First-principles data

We ran RPBE on rescaled r2SCAN geometries on a freestanding 3.07-nm-thick (100)-oriented thin film of orthorhombic nickel silicide NiSi (Pnma) (48 atomic planes, Si termination top and bottom, bulk-truncated d_12(Si–Ni) = 0.87 Å, 300 K, I ∥ [001]) (remark: not checked against measurements) and found that its ballistic conductance normalised to width is 15.9 G₀/nm, its ballistic electrical conductance divided by cross-section area is 0.395 ×10¹⁵ S/m², its ballistic G/A as a fraction of the bulk value is 0.806 and its bulk-normalized conductivity (CRTA, same τ as bulk) is 0.575. When a free-standing 0.82 nm thick (111) film of CoSi2 (Fm-3m) (8 atomic layers, both faces Si-terminated and cut 1.53 Å above the next Si layer, 300 K, current along [1-21]) is calculated with RPBE on rescaled r2SCAN geometries (remark: not checked against measurements), the ballistic Landauer conductance per unit width at μ − E_F = -0.2 eV is 8.29 G₀/nm, the ballistic Landauer conductance per unit width at μ − E_F = -0.1 eV is 7.47 G₀/nm, the ballistic Landauer conductance per unit width at μ − E_F = +0.1 eV is 6.69 G₀/nm and the ballistic Landauer conductance per unit width at μ − E_F = +0.2 eV is 7.09 G₀/nm. We ran DFT-r2SCAN on a freestanding 1.06-nm-thick (110)-oriented thin film of cubic IrAl intermetallic (Pm3̄m) (thickness: 5 atomic layers, top-side adsorbate: ordered O at 7.9 atoms/nm², temperature: 300 K, transport direction: [001]) (remark: not checked against measurements) and found that its ballistic conductance normalised to width is 10.1 G₀/nm, its ballistic electrical conductance divided by cross-section area is 0.736 ×10¹⁵ S/m², its ballistic G/A as a fraction of the bulk value is 2.28, its bulk-normalized conductivity (CRTA, same τ as bulk) is 2.37 and its ballistic conductance normalised by that of the bare film for the same transport direction is 0.931. When a freestanding 3.05-nm-thick (110)-oriented thin film of cubic Pt (Fm3̄m) ([11̄0] transport, 22 ML slab, 300 K) is calculated with PBEsol + non-self-consistent spin-orbit coupling (remark: not checked against measurements), the ballistic Landauer conductance per unit width at μ − E_F = -0.2 eV is 56.7 G₀/nm, the ballistic Landauer conductance per unit width at μ − E_F = -0.1 eV is 57.4 G₀/nm, the ballistic Landauer conductance per unit width at μ − E_F = +0.1 eV is 49.4 G₀/nm and the ballistic Landauer conductance per unit width at μ − E_F = +0.2 eV is 46.3 G₀/nm. We ran PBEsol on rescaled r2SCAN geometries on a freestanding 0.46-nm-thick (111)-oriented thin film of cubic Mo (Im3̄m) ([12̄1] transport, 5 ML slab, 300 K) (remark: not checked against measurements; very sensitive to the Fermi level) and found that its ballistic conductance normalised to width is 1.73 G₀/nm, its ballistic electrical conductance divided by cross-section area is 0.296 ×10¹⁵ S/m², its ballistic G/A as a fraction of the bulk value is 0.231 and its bulk-normalized conductivity (CRTA, same τ as bulk) is 0.0861. We ran PBEsol on rescaled r2SCAN geometries on a freestanding 0.31-nm-thick (111)-oriented thin film of cubic nickel silicide NiSi₂ (Fm3̄m) (3 atomic planes, Si termination top and bottom, bulk-truncated d_12(Si–Ni) = 0.78 Å, 300 K, I ∥ [12̄1]) (remark: not checked against measurements) and found that its ballistic Landauer conductance per unit width at μ − E_F = -0.2 eV is 2.91 G₀/nm, its ballistic Landauer conductance per unit width at μ − E_F = -0.1 eV is 3.62 G₀/nm, its ballistic Landauer conductance per unit width at μ − E_F = +0.1 eV is 4.36 G₀/nm and its ballistic Landauer conductance per unit width at μ − E_F = +0.2 eV is 4.51 G₀/nm. We ran RPBE on rescaled r2SCAN geometries on a free-standing 1.07 nm thick (0001) film of Ru (P63/mmc) (5 atomic layers, with 7.9 Cl atoms/nm² adsorbed in an ordered layer on the top face, 300 K, current along [11-20]) (remark: not checked against measurements; the adsorbed atoms are so close that they probably repel and overlap) and found that its ballistic Landauer conductance per unit width at μ − E_F = -0.2 eV is 16.9 G₀/nm, its ballistic Landauer conductance per unit width at μ − E_F = -0.1 eV is 17.9 G₀/nm, its ballistic Landauer conductance per unit width at μ − E_F = +0.1 eV is 19.1 G₀/nm and its ballistic Landauer conductance per unit width at μ − E_F = +0.2 eV is 19.4 G₀/nm. When a free-standing 2.97 nm thick (101) film of WSi2 (I4/mmm) (30 atomic layers, both faces Si-terminated and cut 0.99 Å above the next W layer, 300 K, current along [1-1-1]) is calculated with PBEsol on rescaled r2SCAN geometries (remark: not checked against measurements), the ballistic Landauer conductance per unit width at μ − E_F = -0.2 eV is 10.0 G₀/nm, the ballistic Landauer conductance per unit width at μ − E_F = -0.1 eV is 9.48 G₀/nm, the ballistic Landauer conductance per unit width at μ − E_F = +0.1 eV is 8.31 G₀/nm and the ballistic Landauer conductance per unit width at μ − E_F = +0.2 eV is 7.08 G₀/nm.